First-principles data

| crystal | symmetry | functional | heat of formation [eV/atom] |
|---|---|---|---|
| Ga4BiSb3 | P-43m | r²SCAN+rVV10 | -0.15 |
| lanthanum copper antimonide (La4Cu3Sb8) | I-42m, No. 121 | DFT (r2SCAN) | -0.88 |
| Mo2O3 | R-3c | r²SCAN+rVV10 | -1.93 |
| LiTiPt2 | I4/mmm | DFT (r2SCAN) | -0.92 |
| carlfriesite (CaTe3O8) | - | r²SCAN+rVV10 | -1.61 |
| bismuth indium telluride (BiIn3Te2) | I4/mmm, No. 139 | r²SCAN+rVV10 | -0.28 |
| titanium chromium arsenide (TiCrAs) | P-62m, No. 189 | DFT (r2SCAN) | -0.62 |
| Sc3IrAg2 intermetallic | P-3m1, No. 164 | DFT (r2SCAN) | -0.56 |
| Li3Cu2Al4 | P-3m1 | DFT (r2SCAN) | -0.24 |
| indium tin sulfide (In2SnS) | I-42d, No. 122 | r²SCAN+rVV10 | -0.28 |
| Ca3Zn2P4 | C2/m | DFT (r2SCAN) | -1.02 |
| Sc6Co2In intermetallic | Immm, No. 71 | DFT (r2SCAN) | -0.28 |